According to HISS, H_O in low-density a-InGaZnO4 (5.24 g/cm³) (Fermi level at the conduction band minimum, against ½O2 and ½H2) (remark: a learned potential made the glass; not checked against measurements; some of its traps are shallow in r2SCAN, and may ionise in a larger cell) has a standard deviation over sites of the formation energy (charge -1) of 0.54 eV.